1. monoclinic CaNF in #12: r2SCAN largest atomic magnetic moment 0.27 Bohr magnetons, magnetization 0.00 T, magnitude of the spin polarisation P at the Fermi energy 0.00 %, E(lowest non-FM order) − E(FM) -51 meV per magnetic atom
2. trigonal Co3Fe3N2 in #150: r2SCAN largest atomic magnetic moment 2.66 Bohr magnetons, magnetization 0.00 T, magnitude of the spin polarisation P at the Fermi energy 0.00 %, E(lowest non-FM order) − E(FM) -39 meV per magnetic atom
3. tetragonal In2CuNiCo2Ti2 in #115: r2SCAN largest atomic magnetic moment 1.52 Bohr magnetons, magnetization 0.28 T, magnitude of the spin polarisation P at the Fermi energy 17 %, E(lowest non-FM order) − E(FM) 8 meV per magnetic atom
4. tetragonal Ga3Co4 in #139: r2SCAN (remark: the magnetic order is undecided) largest atomic magnetic moment 1.77 Bohr magnetons, magnetization 0.00 T, magnitude of the spin polarisation P at the Fermi energy 0.00 %, E(lowest non-FM order) − E(FM) -10 meV per magnetic atom
5. orthorhombic Cu3RuMnAs in #26: r2SCAN (remark: the magnetic order is undecided) largest atomic magnetic moment 3.95 Bohr magnetons, magnetization 0.61 T, magnitude of the spin polarisation P at the Fermi energy 1 %, E(lowest non-FM order) − E(FM) 0.0 meV per magnetic atom
6. triclinic NbZrBaSe5 in #2: r2SCAN (remark: the magnetic order is undecided) largest atomic magnetic moment 0.11 Bohr magnetons, magnetization 0.01 T, magnitude of the spin polarisation P at the Fermi energy 15 %, E(lowest non-FM order) − E(FM) 2 meV per magnetic atom
7. orthorhombic GaZnMn6Nb6Si4 in #25: r2SCAN largest atomic magnetic moment 3.31 Bohr magnetons, magnetization 0.74 T, magnitude of the spin polarisation P at the Fermi energy 46 %, E(lowest non-FM order) − E(FM) 27 meV per magnetic atom
8. cubic Al8Co2Fe3 in #217: r2SCAN largest atomic magnetic moment 2.26 Bohr magnetons, magnetization 0.00 T, magnitude of the spin polarisation P at the Fermi energy 0.00 %, E(lowest non-FM order) − E(FM) -26 meV per magnetic atom
9. MgV2O5 in Cmcm: r2SCAN largest atomic magnetic moment 0.69 Bohr magnetons, magnetization 0.00 T, E(lowest non-FM order) − E(FM) -5 meV per magnetic atom
10. monoclinic Co3Se4 in #10: r2SCAN largest atomic magnetic moment 2.08 Bohr magnetons, magnetization 0.00 T, magnitude of the spin polarisation P at the Fermi energy 0.00 %, E(lowest non-FM order) − E(FM) -49.9 meV per magnetic atom
11. rhombohedral TiCr2AlN4 in #166: r2SCAN (remark: the magnetic order is undecided) largest atomic magnetic moment 2.31 Bohr magnetons, E(lowest non-FM order) − E(FM) -1 meV per magnetic atom
12. monoclinic ordered Cr2Se0.5S2.5 in #5: r2SCAN+rVV10 largest atomic magnetic moment 2.79 Bohr magnetons, magnetization 0.80 T, E(lowest non-FM order) − E(FM) 20 meV per magnetic atom
13. WO2 in C2/c: r2SCAN+U largest atomic magnetic moment 0.97 Bohr magnetons, magnetization 0.59 T
14. Zr3Co in Cmcm: r2SCAN largest atomic magnetic moment 0.86 Bohr magnetons, magnetization 0.00 T, magnitude of the spin polarisation P at the Fermi energy 0.00 %, E(lowest non-FM order) − E(FM) -14 meV per magnetic atom
15. Sr3MnGe4As2 in P-3m1: r2SCAN largest atomic magnetic moment 3.96 Bohr magnetons, magnetization 0.00 T, magnitude of the spin polarisation P at the Fermi energy 0.00 %, E(lowest non-FM order) − E(FM) -303 meV per magnetic atom
16. triclinic NbCo2SrN3 in #1: r2SCAN largest atomic magnetic moment 1.81 Bohr magnetons, magnetization 0.26 T, magnitude of the spin polarisation P at the Fermi energy 16 %, E(lowest non-FM order) − E(FM) -35.7 meV per magnetic atom